## Ta$_{3}$Sc in P4/nmm, #129
r2SCAN results
density ρ: 12.37 g/cm³
energy above the lowest-energy combination of other phases: 103 meV per atom
E$_{coh}$: 6.88 eV per atom
N(E$_{F}$): 1.37 per eV per atom

## Ga$_{2}$Mn$_{2}$O$_{5}$ in P6$_{3}$/mmc, #194
r2SCAN+U results
density ρ: 5.30 g/cm³

## Fe$_{4}$MnMgO$_{8}$ in R3m, #160
r2SCAN+U results
density ρ: 4.68 g/cm³

## Ag2RhHfO5 in P1
r2SCAN results
density ρ: 8.25 g/cm³
energy above the lowest-energy combination of other phases: 72 meV per atom
E$_{coh}$: 5.09 eV per atom
N(E$_{F}$): 0.16 per eV per atom

## PbPdNd$_{2}$ in Pnma, #62
r2SCAN results
density ρ: 8.83 g/cm³
energy above the lowest-energy combination of other phases: 63 meV per atom
N(E$_{F}$): 0.40 per eV per atom

## SnPd$_{4}$Mn$_{3}$ in Im$\bar{3}$m, #229
r2SCAN results
density ρ: 9.35 g/cm³
energy above the lowest-energy combination of other phases: 50 meV per atom
E$_{coh}$: 4.16 eV per atom
N(E$_{F}$): 0.50 per eV per atom

## Ag5TiS4 in P21/c
r2SCAN+rVV10 results
density ρ: 6.18 g/cm³
energy above the lowest-energy combination of other phases: 31 meV per atom
E$_{coh}$: 3.79 eV per atom
N(E$_{F}$): 0.26 per eV per atom

## NiV$_{7}$ in Pm$\bar{3}$, #200
r2SCAN results
density ρ: 6.65 g/cm³
energy above the lowest-energy combination of other phases: 17 meV per atom
E$_{coh}$: 4.74 eV per atom
N(E$_{F}$): 1.24 per eV per atom

## Ti$_{5}$C$_{2}$S in P2$_{1}$/c, #14
r2SCAN results
density ρ: 4.68 g/cm³
energy above the lowest-energy combination of other phases: 66 meV per atom
E$_{coh}$: 6.15 eV per atom
N(E$_{F}$): 0.60 per eV per atom

## Cu$_{18}$Pd$_{13}$Ni in Fm$\bar{3}$m, #225
r2SCAN results
density ρ: 10.39 g/cm³
energy above the lowest-energy combination of other phases: 22 meV per atom
E$_{coh}$: 4.10 eV per atom
N(E$_{F}$): 0.34 per eV per atom

## BiAs in C2/m
r2SCAN+rVV10 results
density ρ: 8.25 g/cm³
energy above the lowest-energy combination of other phases: 55 meV per atom
E$_{coh}$: 2.79 eV per atom
N(E$_{F}$): 0.10 per eV per atom

## Fe$_{12}$Mo$_{12}$C$_{5}$ in F$\bar{4}$3m, #216
PBEsol results
density ρ: 9.50 g/cm³
energy above the lowest-energy combination of other phases: 51 meV per atom
N(E$_{F}$): 0.79 per eV per atom

## Zr$_{3}$SrCS$_{5}$ in P2$_{1}$/c, #14
r2SCAN results
density ρ: 4.29 g/cm³
energy above the lowest-energy combination of other phases: 27 meV per atom
E$_{coh}$: 5.92 eV per atom
N(E$_{F}$): 0.12 per eV per atom

## FeSb$_{3}$O$_{6}$ in P2$_{1}$/c, #14
r2SCAN+U+rVV10 results
density ρ: 5.84 g/cm³
energy above the lowest-energy combination of other phases: 24 meV per atom

## Os$_{3}$Mn$_{6}$Nb in R32, #155
r2SCAN results
density ρ: 10.69 g/cm³
E$_{coh}$: 5.10 eV per atom
N(E$_{F}$): 0.605 per eV per atom

## V7Mn8Si in Pm-3m
r2SCAN results
density ρ: 6.50 g/cm³
energy above the lowest-energy combination of other phases: 10 meV per atom
E$_{coh}$: 4.22 eV per atom
N(E$_{F}$): 0.46 per eV per atom